| Compound | Space group | Theory | Remark | Bulk modulus B [GPa] |
|---|---|---|---|---|
| ZnCaBa | P4/mmm, No. 123 | DFT (PBEsol) | - | 20 |
| ZnAgPS4 | I-4, No. 82 | DFT (PBEsol) | - | 41 |
| Ag2Cu6Rh | Imm2, No. 44 | MACE-MPA-0 (machine-learned potential) | - | 126 |
| Co2CuAs2O8 | P-1, No. 2 | DFT (PBEsol) | - | 76 |
| Cs2InBr5 | P4/mmm | PET-MAD-S 1.6 (machine-learned potential) | - | 12 |
| Hf3Ba3AsP5 | Cm, No. 8 | DFT (PBEsol) | - | 76 |
| La4AsTe3 | I4/mmm | PET-MAD-S 1.6 (machine-learned potential) | - | 59 |
| NpNa4O5 | I4/m, No. 87 | DFT (PBEsol) | - | 50 |
| PtCoLa2Ge4 | Amm2, No. 38 | DFT (PBEsol) | - | 110 |
| Cu3KRb2As2 | R-3m, No. 166 | PET-OMAD-S (machine-learned potential) | - | 23 |
| SnZn2Mg2SiO8 | C2/m, No. 12 | rigid-ion Morse (force field) | - | 154 |
| CdSr2O3 | Immm, No. 71 | MACE-MPA-0 (machine-learned potential) | - | 92 |
| ZnCuBa2 | R3m, No. 160 | MACE-MPA-0 (machine-learned potential) | - | 13 |
| AgLi2PSe4 | I-42m, No. 121 | DFT (PBEsol) | - | 36 |
| ordered InP0.2As0.8 | Imm2, No. 44 | SevenNet-0 (machine-learned potential) | - | 44 |
| SnCu2S2Se | Cmc21, No. 36 | DFT (PBEsol) | - | 73 |
| Zn2Ag2MgSr | P-3m1, No. 164 | PET-MAD-S 1.6 (machine-learned potential) | - | 49 |
| Ni3Pt5Co2 | C2/m, No. 12 | EAM (force field) | - | 222 |
| Ti3NbRu4 | P4/mmm | PET-MAD-S 1.6 (machine-learned potential) | - | 165 |
| VTa2O6 | C2/m, No. 12 | CHGNet 0.3.0 (machine-learned potential) | - | 88 |
| CuScSe2 | P3m1, No. 156 | DFT (r2SCAN) | - | 76 |
| Ga3Ni2Mn | P4/mmm, No. 123 | PET-OMat-S (machine-learned potential) | - | 138 |
| ordered Zn0.75Cd0.25Se2 | R-3, No. 148 | MACE-MPA-0 (machine-learned potential) | - | 55 |
| HgCd2S3 | Cmc21, No. 36 | Stillinger-Weber (force field) | - | 63 |
| Ga3SiCP3 | Pm, No. 6 | PET-OMat-S (machine-learned potential) | - | 93 |
| ordered K0.6Na0.4I | Immm, No. 71 | DFT (PBEsol) | - | 14 |
| BaSc2S3 | P-3m1 | optB88-vdW | - | 77 |
| Sr2Pd3ZnSi4 | P-4m2 | HISS | - | 97 |
| Sn3TiZr4O16 | Pmm2, No. 25 | rigid-ion Morse (force field) | - | 240 |
| Ga6CrLa2 | Fm-3m, No. 225 | PET-OMat-S (machine-learned potential) | not the ground state | 67 |
| PbAlO3 | Pm-3m | MACE-MPA-0 (machine-learned potential) | - | 134 |
| NiCoBaP2 | I-4m2, No. 119 | DFT (PBEsol) | - | 87 |